Computed values

## Mo2N(001) slab (β phase, Mo/N termination) with CH2 adsorbed
r²SCAN+rVV10//rev-vdW-DF2 results
remark: the same calculation in rev-vdW-DF2 missed its lab check
formation energy w.r.t. CH4(g) + H2(g): 0.49 eV